Simulation summary

According to DFT-r2SCAN, the molybdenum manganese indium carbide MoMnInC (P-3m1) has a colour CIELAB (L*) of 77, a colour CIELAB (a*) of -1, a colour CIELAB (b*) of 6 and a colour CIELAB (C*) of 6.
At the r2SCAN+U level, K<sub>2</sub>FeAs<sub>2</sub>O<sub>8</sub> (P-3) shows an electrons per atom (filled shells, K 3p) of 6.0, a band centre from the valence band top (filled shells, K 3p) of -11.30 eV, an electrons per atom (filled shells, Fe 3d) of 5.6, a band centre from the valence band top (filled shells, Fe 3d) of -5.61 eV, an electrons per atom (filled shells, As 4s) of 0.5 and a band centre from the valence band top (filled shells, As 4s) of -8.33 eV.
According to DFT-r2SCAN, the magnesium iridium boride Mg<sub>8</sub>Ir<sub>4</sub>B (Fd-3m) has a plasma frequency of 3.03 eV, a rms Fermi velocity of 3.96 ×10⁵ m/s and a resistivity times mean free path of 23.7 ×10⁻¹⁶ Ω m².
According to r2SCAN+rVV10, rhombohedral K3Bi3USe8 (R-3m) has a nearest neighbours (U–Se) of 2.86 Å, a nearest neighbours (Bi–Se) of 2.94 Å and a nearest neighbours (K–Se) of 3.28 Å.
According to DFT-r2SCAN, the zinc zirconium nitride ZnZr<sub>8</sub>N<sub>4</sub> (I4/m) has an electrons per atom (filled shells, Zn 3d) of 9.9, a band centre from the Fermi level (filled shells, Zn 3d) of -6.85 eV, an electrons per atom (filled shells, Zr 4d) of 2.8, a band centre from the Fermi level (filled shells, Zr 4d) of -2.26 eV, an electrons per atom (filled shells, N 2p) of 4.0 and a band centre from the Fermi level (filled shells, N 2p) of -5.05 eV.
According to DFT-r2SCAN, the Ni-Rh-Au compound Ni<sub>2</sub>RhAu (P4/mmm) has a states at Fermi level with spin-orbit coupling of 0.80 per eV per atom.
According to r2SCAN+rVV10, C18H10Cl2O2 (P-1) has an energy above hull of 294 meV/atom, a cohesive energy of 5.38 eV/atom and a density of 1.62 g/cm³.
At the DFT-r2SCAN level, the 119Sn Mössbauer effect in Ca-Ni-Rh-Sn compound Ca<sub>2</sub>NiRhSn<sub>2</sub> (Pmc2<sub>1</sub>) shows a mean isomer shift against CaSnO3 or SnO2 of 1.77 mm/s.